First-principles data

DFT-r2SCAN gives ScPt₂Zn₃ (P6/mmm) a Sc 3d electron count per atom (filled states) of 1.9, a Sc 3d-band center vs. E_F (occupied states) of -2.04 eV, a Pt 5d electron count per atom (filled states) of 9.2, a Pt 5d-band center vs. E_F (occupied states) of -3.50 eV, a Zn 3d electron count per atom (filled states) of 10 and a Zn 3d-band center vs. E_F (occupied states) of -7.60 eV.
r2SCAN+U+rVV10 predicts that Rb₂MnCl₄ (I4/mmm) has a Rb 4p electron count per atom (filled states) of 6.0, a DOS-weighted average of E − E_VBM over occupied Rb 4p states of -9.26 eV, a Mn 3d electron count per atom (filled states) of 5.2, a DOS-weighted average of E − E_VBM over occupied Mn 3d states of -2.57 eV, a Cl 3p electron count per atom (filled states) of 5.7 and a DOS-weighted average of E − E_VBM over occupied Cl 3p states of -1.89 eV.
DFT-r2SCAN predicts that ZrNiSi (P21/m) has a Zr 4d electron count per atom (filled states) of 3.2, a Zr 4d-band center vs. E_F (occupied states) of -2.68 eV, a Ni 3d electron count per atom (filled states) of 8.8, a Ni 3d-band center vs. E_F (occupied states) of -2.40 eV, a Si 3p electron count per atom (filled states) of 3.1 and a Si 3p-band center vs. E_F (occupied states) of -3.52 eV.
DFT-r2SCAN predicts that RbKGa₂F₈ (I4̄) has a Ga 4p electron count per atom (filled states) of 0.6, a DOS-weighted average of E − E_VBM over occupied Ga 4p states of -1.92 eV, a F 2p electron count per atom (filled states) of 5.7 and a DOS-weighted average of E − E_VBM over occupied F 2p states of -0.86 eV.
DFT-r2SCAN predicts that Pd₂₁Ge₈ (I4₁/a) has a Pd 4d electron count per atom (filled states) of 9.3, a Pd 4d-band center vs. E_F (occupied states) of -3.11 eV, a Ge 4s electron count per atom (filled states) of 1.4, a Ge 4s-band center vs. E_F (occupied states) of -9.52 eV, a Ge 4p electron count per atom (filled states) of 2.7 and a Ge 4p-band center vs. E_F (occupied states) of -4.39 eV.
DFT-r2SCAN predicts that Tl₃Al₂(PO₄)₃ (Pnma) has a P 3p electron count per atom (filled states) of 1.1, a DOS-weighted average of E − E_VBM over occupied P 3p states of -5.35 eV, an O 2p electron count per atom (filled states) of 5.1 and a DOS-weighted average of E − E_VBM over occupied O 2p states of -2.98 eV.
DFT-r2SCAN predicts that ScPd₈ (I4/mmm) has a Sc 3d electron count per atom (filled states) of 1.6, a Sc 3d-band center vs. E_F (occupied states) of -2.61 eV, a Pd 4d electron count per atom (filled states) of 9.3 and a Pd 4d-band center vs. E_F (occupied states) of -2.55 eV.
r2SCAN+U predicts that SrWF₆ (R3̄) has a W 5d electron count per atom (filled states) of 3.3, a DOS-weighted average of E − E_VBM over occupied W 5d states of -3.98 eV, a F 2p electron count per atom (filled states) of 5.6 and a DOS-weighted average of E − E_VBM over occupied F 2p states of -4.99 eV.
DFT-r2SCAN predicts that Ca3Pd2Zn7 (R-3m) has a Pd 4d electron count per atom (filled states) of 9.6, a Pd 4d-band center vs. E_F (occupied states) of -3.08 eV, a Zn 3d electron count per atom (filled states) of 10 and a Zn 3d-band center vs. E_F (occupied states) of -7.46 eV.
DFT-r2SCAN predicts that Np₂Co₂In (P4/mbm) has a Np 6d electron count per atom (filled states) of 2.8, a Np 6d-band center vs. E_F (occupied states) of -2.42 eV, a Np 5f electron count per atom (filled states) of 4.0, a Np 5f-band center vs. E_F (occupied states) of -0.99 eV, a Co 3d electron count per atom (filled states) of 7.7 and a Co 3d-band center vs. E_F (occupied states) of -2.14 eV.
DFT-r2SCAN gives Pd₂Cu (P6₃/mmc) a Pd 4d electron count per atom (filled states) of 9.4, a Pd 4d-band center vs. E_F (occupied states) of -2.40 eV, a Cu 3d electron count per atom (filled states) of 9.8 and a Cu 3d-band center vs. E_F (occupied states) of -1.93 eV.
DFT-r2SCAN predicts that La₂Pd₄Sn₃Ge (P4̄m2) has a Sn 5s electron count per atom (filled states) of 1.4, a Sn 5s-band center vs. E_F (occupied states) of -7.69 eV, a Sn 5p electron count per atom (filled states) of 2.7, a Sn 5p-band center vs. E_F (occupied states) of -2.79 eV, a Ge 4s electron count per atom (filled states) of 1.5 and a Ge 4s-band center vs. E_F (occupied states) of -8.58 eV.